Calculated properties

According to r2SCAN, PtGeTe (space group Pmn21) has an electronic DOS at the Fermi energy of 0.11 per eV per atom.

According to r²SCAN+rVV10, monoclinic ReKBr<sub>6</sub> (space group C2/c) has an electronic DOS at the Fermi energy of 0.35 per eV per atom.

At the r2SCAN level, Mg2NiRh (space group Fm-3m) shows an electronic DOS at the Fermi energy of 0.43 per eV per atom.

According to r2SCAN, monoclinic In<sub>4</sub>Ba<sub>5</sub> (space group C2/m) has an electronic DOS at the Fermi energy of 0.73 per eV per atom.

At the r2SCAN level, PtCu3 (space group I4/mmm) shows an electronic DOS at the Fermi energy of 0.29 per eV per atom.

At the r2SCAN level, Co2PdPt9 (space group P4/mmm) shows an electronic DOS at the Fermi energy of 0.85 per eV per atom.

At the r2SCAN level, rhombohedral Ta<sub>3</sub>ZrCa<sub>4</sub>N<sub>8</sub> (space group R-3m) shows an electronic DOS at the Fermi energy of 0.27 per eV per atom.

According to r2SCAN, VMo2NiP4 (space group P-3m1) has an electronic DOS at the Fermi energy of 0.34 per eV per atom.

According to r2SCAN, orthorhombic AuHfB (space group Cmcm) has an electronic DOS at the Fermi energy of 0.22 per eV per atom.

At the r2SCAN level, hexagonal AlSc<sub>6</sub>As<sub>2</sub> (space group P-62m) shows an electronic DOS at the Fermi energy of 0.51 per eV per atom.

At the r2SCAN level, tetragonal Cu<sub>2</sub>RhMn (space group P4/mmm) shows an electronic DOS at the Fermi energy of 0.40 per eV per atom.

According to r2SCAN, monoclinic In<sub>5</sub>Zr<sub>6</sub>Hf (space group P2/m) has an electronic DOS at the Fermi energy of 0.80 per eV per atom.